{"compound": "Ca₃In₂O₅Se", "space_group": "P4/mmm, #123", "method": "SCAN0", "theoretical direct gap E_g,dir [eV]": 3.230}